boron thiophosphate in I222, biaxial ε_∥ = +1.2%, (001) plane by CHGNet 0.3.0+D3(BJ) (machine-learned potential) (remark: doubtful: it relaxed to a cell whose proportions differ from the given one's by over 8%) => strain-induced change in total energy 0.283 meV/atom, average in-plane stress (tensile positive) 0.182 GPa
ordered In0.5Ga0.5P0.5Sb0.5 in Pmm2, biaxial ε_∥ = +1.2%, (100) plane by PBEsol => strain-induced change in total energy 2.848 meV/atom, average in-plane stress (tensile positive) 1.448 GPa
SnGe6Pb in Pm, biaxial ε_∥ = -1%, (100) plane by PBE => strain-induced change in total energy 2.158 meV/atom, average in-plane stress (tensile positive) -1.105 GPa
Fe4Pt5Ni7 in P-4m2, +3% shear strain between [100] and [001] by MACE-MPA-0 (machine-learned potential) => strain-induced change in total energy 4.350 meV/atom, shear stress 3.614 GPa
ordered Cs0.25K0.75Cl in Pm-3m, biaxial ε_∥ = +1.6%, (001) plane by CHGNet 0.3.0 (machine-learned potential) => strain-induced change in total energy 2.023 meV/atom, average in-plane stress (tensile positive) 0.526 GPa
barium scandium tantalum oxide Ba2ScTaO6 in P4/mmm, biaxially strained by +1.5% in the (110) plane, cell otherwise fixed by PBE => strain-induced change in total energy 6.031 meV/atom, average in-plane stress (tensile positive) 4.615 GPa
AlB2N3 in Cmc21, shear strain of +3.6% between the [010] and [001] directions by PBE => strain-induced change in total energy 7.143 meV/atom, shear stress 8.634 GPa
NaCdSb in Pnma, +1.6% biaxial strain in the (001) plane by r2SCAN => strain-induced change in total energy 1.886 meV/atom, average in-plane stress (tensile positive) 0.853 GPa
Y2AlSi2 in Immm, +4.5% uniaxial strain along [010], other dimensions held by PET-OMAD-S (machine-learned potential) => strain-induced change in total energy 16.80 meV/atom, applied uniaxial stress (σ > 0 for tension) 5.653 GPa
In3GaS4, sheet, +0.5% biaxial strain in its plane by SevenNet-0 (machine-learned potential) => strain-induced change in total energy 0.398 meV/atom, mean in-plane stress (σ_xx + σ_yy)/2 (negative in compression) 0.392 N/m
TaCo3 in R-3m, +2.4% biaxial strain in the (0001) plane, other dimensions held by EAM (force field) => strain-induced change in total energy 22.33 meV/atom, average in-plane stress (tensile positive) 11.53 GPa
chalcopyrite copper gallium selenide, biaxial ε_∥ = -0.8%, (001) plane by PBEsol => strain-induced change in total energy 0.769 meV/atom, average in-plane stress (tensile positive) -0.683 GPa